crystal & symmetry & case & theory & remark & result \\
\hline
MgRh$_{5}$ & R32 & -2.4% biaxial strain in the (0001) plane & PBEsol & - & DOS near E$_{F}$ (about ±0.2 eV) 1.374 states/eV per atom; elastic strain energy 22.30 meV/atom; average in-plane stress (tensile positive) -11.54 GPa \\
La$_{2}$PtSe & R$\bar{3}$m & - & PBEsol & - & DOS near E$_{F}$ (about ±0.2 eV) 0.628 states/eV per atom; mean Fermi velocity ⟨v$_{F}$⟩ 2.891 10⁵ m/s; arithmetic mean of the Voigt and Reuss shear moduli 27.36 GPa; modulus of elasticity (Hill average) 72.79 GPa; C11 106.5 GPa; C12 45.50 GPa \\
SrNiMnZn & R3m & - & r²SCAN+SOC & - & DOS near E$_{F}$ (about ±0.2 eV) 0.633 states/eV per atom; maximum spin magnetic moment on a single atom 3.913 Bohr magnetons; maximum absolute site-resolved orbital moment m$_{orb}$ 0.024 Bohr magnetons \\
Ti$_{2}$AgZnGa$_{2}$ & P$\bar{6}$m2 & at 12 GPa & r2SCAN & - & DOS near E$_{F}$ (about ±0.2 eV) 0.557 states/eV per atom \\
Ta2VSi2Ge & Cmmm & - & r²SCAN+rVV10 & - & DOS near E$_{F}$ (about ±0.2 eV) 0.490 states/eV per atom \\
NiInSn & I4/mmm & - & r2SCAN & - & DOS near E$_{F}$ (about ±0.2 eV) 0.357 states/eV per atom \\
Hf$_{4}$N & Cmmm & on the lattice of Ti4N & TPSS & - & DOS near E$_{F}$ (about ±0.2 eV) 0.528 states/eV per atom \\
La$_{2}$AgMg & Amm2 & on the lattice of Sr2AgMg & PBEsol & - & DOS near E$_{F}$ (about ±0.2 eV) 1.845 states/eV per atom; mean Fermi velocity ⟨v$_{F}$⟩ 1.695 10⁵ m/s \\
NiRhAl$_{2}$ & Fm$\bar{3}$m & - & LDA & - & DOS near E$_{F}$ (about ±0.2 eV) 0.587 states/eV per atom; mean Fermi velocity ⟨v$_{F}$⟩ 5.079 10⁵ m/s \\
Ta$_{4}$N$_{3}$ & I4/mmm & - & HISS & - & DOS near E$_{F}$ (about ±0.2 eV) 0.200 states/eV per atom \\
NbSnS$_{2}$Se$_{2}$ & P$\bar{6}$m2 & at 1 GPa & rVV10 & - & DOS near E$_{F}$ (about ±0.2 eV) 0.621 states/eV per atom \\
WAl$_{2}$ & Cmcm & - & MS-B86bl & - & DOS near E$_{F}$ (about ±0.2 eV) 0.273 states/eV per atom \\
K$_{5}$NCl$_{2}$ & R$\bar{3}$m & - & rVV10 & - & DOS near E$_{F}$ (about ±0.2 eV) 0.527 states/eV per atom \\
HfNbMo2 & Pm & - & OFR2 & - & DOS near E$_{F}$ (about ±0.2 eV) 0.957 states/eV per atom; mean Fermi velocity ⟨v$_{F}$⟩ 4.499 10⁵ m/s \\
Ti2Pd2LiAg & Amm2 & - & r2SCAN & - & DOS near E$_{F}$ (about ±0.2 eV) 0.540 states/eV per atom \\
Ba2CuO2F2 & I4/mmm & - & TM & - & DOS near E$_{F}$ (about ±0.2 eV) 0.107 states/eV per atom \\
TiNbVW & F$\bar{4}$3m & -0.75% biaxial strain in the (001) plane & optB88-vdW & - & DOS near E$_{F}$ (about ±0.2 eV) 1.682 states/eV per atom; mean Fermi velocity ⟨v$_{F}$⟩ 3.796 10⁵ m/s; elastic strain energy 1.367 meV/atom; average in-plane stress (tensile positive) -2.052 GPa \\
Bf-titanium monoboride & - & - & AM05 & - & DOS near E$_{F}$ (about ±0.2 eV) 0.541 states/eV per atom; mean Fermi velocity ⟨v$_{F}$⟩ 3.679 10⁵ m/s \\
AuCu & P$\bar{6}$m2 & - & SCAN & - & DOS near E$_{F}$ (about ±0.2 eV) 0.298 states/eV per atom; mean Fermi velocity ⟨v$_{F}$⟩ 11.35 10⁵ m/s \\
Ti$_{2}$ZnSn & I4/mmm & - & WC+SOC & - & DOS near E$_{F}$ (about ±0.2 eV) 0.775 states/eV per atom; mean Fermi velocity ⟨v$_{F}$⟩ 3.259 10⁵ m/s \\
BaSrPtGe & R3m & - & SCAN & - & DOS near E$_{F}$ (about ±0.2 eV) 0.689 states/eV per atom; mean Fermi velocity ⟨v$_{F}$⟩ 3.106 10⁵ m/s \\
Y$_{3}$As$_{2}$Bi & P$\bar{3}$m1 & -0.8% biaxial strain in the (0001) plane & OFR2 & - & DOS near E$_{F}$ (about ±0.2 eV) 0.197 states/eV per atom; elastic strain energy 1.608 meV/atom; average in-plane stress (tensile positive) -0.985 GPa \\
silver gallium oxide & I$\bar{4}$2d & -2.4% uniaxial strain along [110] & vdW-DF-cx & - & DOS near E$_{F}$ (about ±0.2 eV) 0.217 states/eV per atom \\
Gd2BiO2 & I4/mmm & +1% uniaxial strain along [001], other dimensions held & HSE06 & - & DOS near E$_{F}$ (about ±0.2 eV) 0.106 states/eV per atom; spin polarisation of the electronic states near the Fermi level -1.51 %; maximum spin magnetic moment on a single atom 6.933 Bohr magnetons; elastic strain energy 0.703 meV/atom; uniaxial normal stress (compression negative) 1.082 GPa \\
VPtSSe$_{3}$ & Pm & - & rVV10 & - & DOS near E$_{F}$ (about ±0.2 eV) 0.313 states/eV per atom; spin polarisation of the electronic states near the Fermi level 57.98 %; arithmetic mean of the Voigt and Reuss shear moduli 23.93 GPa; modulus of elasticity (Hill average) 61.00 GPa; maximum spin magnetic moment on a single atom 1.026 Bohr magnetons; Poisson's ratio ν$_{H}$ in the Hill approximation 0.275 \\
In2AlNSb2 & P3m1 & at 2 GPa & LDA & - & DOS near E$_{F}$ (about ±0.2 eV) 0.224 states/eV per atom \\
rutile-type osmium dioxide & - & +3.6% shear strain between [110] and [001] & PBEsol & doubtful: the average over energy may be far from the value at the Fermi level itself, and can even change the other way & DOS near E$_{F}$ (about ±0.2 eV) 0.514 states/eV per atom \\
NaCl-type indium monotelluride & - & - & PBEsol & - & DOS near E$_{F}$ (about ±0.2 eV) 0.461 states/eV per atom; mean Fermi velocity ⟨v$_{F}$⟩ 10.11 10⁵ m/s \\
V$_{2}$Fe & P$\bar{3}$m1 & on the lattice of V2Ru & HSE06 & - & DOS near E$_{F}$ (about ±0.2 eV) 0.247 states/eV per atom \\
Ca2Au & I4/mmm & on the lattice of Ca2Rh & SCAN & doubtful & DOS near E$_{F}$ (about ±0.2 eV) 0.624 states/eV per atom \\
La3Al & I4/mmm & - & WC & - & DOS near E$_{F}$ (about ±0.2 eV) 1.235 states/eV per atom; mean Fermi velocity ⟨v$_{F}$⟩ 3.883 10⁵ m/s \\
VSi$_{4}$C$_{5}$ & P3m1 & - & PBEsol & - & DOS near E$_{F}$ (about ±0.2 eV) 0.266 states/eV per atom; spin polarisation of the electronic states near the Fermi level -15.94 %; arithmetic mean of the Voigt and Reuss shear moduli 132.6 GPa; modulus of elasticity (Hill average) 330.0 GPa; C11 457.2 GPa; C12 119.2 GPa \\